Calculations on an unsupported 6-cation-layer HfO2 (110) slab cleaved from the tetragonal P42/nmc phase (orientation given for a 3.6 × 3.6 × 5.2 Å bulk cell, each surface carrying 2 adsorbed H2O per 26 Å²) with r2SCAN+rVV10 (remark: not checked against measurements; it may have no barrier to the lower form; only metastable) yield a mean cation–OH bond distance for 2-fold coordinated OH at the surface of 2.20 Å and an average Bader charge per surface OH group with 2 cation neighbors of -0.68 e. Calculations on an extra Mo atom in amorphous Ta2O5 (charge +3, Fermi level at mid-gap, mean over cells' lowest sites) with PBEsol on r2SCAN geometries (remark: not checked against measurements; a learned potential made the glass) yield an insertion energy relative to bulk Mo of -0.11 eV and a formation energy with μ_Mo set to the energy of an isolated Mo atom of -7.23 eV. With RPBE on r2SCAN geometries, we obtain for Mo impurity in Nb2N [No. 162] (chemical potentials bounded by the elemental phases or spontaneous vacancy formation, competing compounds not considered) (remark: not checked against measurements; a lower, disordered structure isn't counted; this route is in doubt) a Nb-rich equilibrium activation enthalpy of interstitial diffusion, with its most stable site as the zero of energy of 6.72 eV and a N-rich equilibrium activation enthalpy of interstitial diffusion, with its most stable site as the zero of energy of 7.94 eV. Calculations on COS adsorbate on the clean (0001) surface of cobalt (intact molecule, surface coverage 1.19 nm^-2) with rev-vdW-DF2 (remark: at best metastable, as a reacted form is lower in r2SCAN+rVV10) yield a shortest S_ads–Co_surf bond distance of 2.31 Å. Calculations on an isolated neutral Se–Rh atom pair (lowest electronic state obtained, classical binary collision, repulsive part of the potential only, energy in the centre-of-mass frame) with scalar-relativistic MP2 (remark: not checked against measurements; far from CCSD(T), as second order isn't enough) yield a MTCS at 100 eV of 4.38 Å², a MTCS at 300 eV of 2.89 Å², a MTCS at 1000 eV of 1.59 Å² and a MTCS at 3000 eV of 0.837 Å². Calculations on Rh/Ir(111) (single adatom) (not reacted with the substrate) with RPBE (remark: the same calculation in r2SCAN+rVV10 missed its lab check) yield an adatom binding energy Eb, free-atom reference (positive = bound) of 3.97 eV. With HSE06+D3(BJ)//r2SCAN+rVV10, we obtain for Cu2/(OH + H)/Si(100)-(2×1) (one pair on each dimer, all OH on the same side of the row) (lowest-energy structure found, unreacted with the surface) (remark: the same calculation in r2SCAN+rVV10 missed its lab check; an atom lies within the surface) an E_bind per atom, free-atom reference (positive = stable) of 2.13 eV. Calculations on a Zn atom (bonded to 4 O; to 5 O without the defect; 3.51 Å from the defect) at an O vacancy holding one H (charge +1; as H on metal; the missing O was bonded to 2 In and 2 Zn; nearest metals Zn at 1.9 Å, In at 2.1 Å, In at 2.3 Å, Zn at 2.9 Å and Zn at 3.5 Å) in amorphous In-Zn mixed oxide with a molar In-to-Zn ratio of 1:2 with HSE06 on r2SCAN geometries (remark: such values missed their lab check; a learned potential made the glass) yield a zinc-67 quadrupolar coupling C_Q of -18.0 MHz. With DFT (PBEsol), we obtain for Sm-substituted Pbca Hf0.5Zr0.5O2 (antipolar orthorhombic), Sm/(all cations) = 12.5%, compensating O vacancy site fraction = 3.12% (zero pressure, one Hf14Zr14Sm4O62 SQS) (remark: not checked against measurements; 4f levels left out) a calculated band-gap energy (counting any defect levels) of 3.70 eV. Calculations on vanadium replacing tantalum in WC-type TaN with DFT (PBEsol) (remark: not checked against measurements) yield a defect relaxation volume of -3.8 Å³, a biaxial strain coefficient of the formation energy, (001) plane, tensile strain positive of 115 meV/% and a strain coefficient of the formation energy for uniaxial stress along [100], tension positive of 40 meV/%. With PBE0-D3(BJ)//ωB97X-D3(BJ), we obtain for the gas-phase ion-pair formation e⁻ + Al(SiH3)2 → Al(SiH3)⁺ + SiH3⁻ + e⁻ (remark: not checked against measurements) a thermochemical threshold Eth(0 K) of 7.80 eV. Calculations on an adlayer of atomic Co on Al/Co-terminated CoAl(110) (0.91 nm² cell) with RPBE//rev-vdW-DF2 (remark: not checked against measurements; at best metastable in rev-vdW-DF2; lies above a mixture of thinner and denser layers in rev-vdW-DF2; may include the slab's own magnetism) yield a mean energy of formation per adsorbate from Co(s) at 18.6 per nm² of 0.30 eV.